Simulation summary

formula	symmetry	functional	remark	result
L12 Al3Mg	-	PBEsol	-	logarithmically averaged phonon energy ħω_log 23.7 meV; London magnetic penetration depth of the defect-free crystal 24 nm; clean-limit coherence length 3014 nm; product λ⟨ω²⟩ of EPC constant and mean square phonon frequency 281 meV²
B6Co2Nb3Rh4	No. 1	r2SCAN	-	degree of current spin polarization (negative when minority-spin dominated) -2 %; minimum plasma frequency over all directions 1.53 eV; maximum directional plasma frequency ω_p,max 1.80 eV; resistivity–mean free path product 37.2 10⁻¹⁶ Ω m²; product of bulk resistivity and mean free path along the most favourable axis 33.9 10⁻¹⁶ Ω m²; ρλ along the worst axis 40.9 10⁻¹⁶ Ω m²
CaY2Te4	Fd-3m	r2SCAN+rVV10, with polar phonons by Feynman's polaron	-	large-polaron mass m_pol (electrons) 0.615 m₀; effective mass of the large hole polaron 2.006 m₀
ScHfAl3C4	P63mc	r2SCAN	-	fully quasi-harmonic mean linear thermal expansivity at T = 300 K computed with r2SCAN 7.1 ppm/°C; degree of cancellation of the positive CTE contribution by negative thermal expansion (NTE) modes at T = 300 K, calculated with r2SCAN 0.0 %
BrGeI	No. 59	r2SCAN+D4	-	mean atomic volume 34.2 Å3/atom
AlFe3H	No. 221	r2SCAN	-	minimum plasma frequency over all directions 5.31 eV; maximum directional plasma frequency ω_p,max 5.31 eV; rms group velocity of electrons at the Fermi energy 5.00 10⁵ m/s; resistivity–mean free path product 9.4 10⁻¹⁶ Ω m²; product of bulk resistivity and mean free path along the most favourable axis 9.4 10⁻¹⁶ Ω m²; ρλ along the worst axis 9.4 10⁻¹⁶ Ω m²
Ni3Sb	No. 139	r2SCAN	-	volumetric mass density 9.85 g/cm^3; decomposition energy (negative if stable) 42 meV atom⁻¹; atomisation energy per atom 4.21 eV/atom; D(E_F) 0.78 per eV per atom
BiC2O3	No. 12	r2SCAN+rVV10	without LO-TO splitting	top zone-centre optical mode 1812 cm^-1
AgAlCs2F6	No. 166	HSE06	-	computed E_g^dir 5.55 eV
As2Ti3Zr	No. 107	r2SCAN	-	intrinsic (phonon-limited) resistivity along the easy transport direction at 300 K 17.98 μΩ cm
Cr3O5	No. 15	r2SCAN+U	-	computed E_g 0.00 eV
HgZnCl4	P-42c	DD-r2SCANH with spin-orbit coupling	-	offset of the lowest direct gap above the band gap computed with DD-r²SCANH 0.00 eV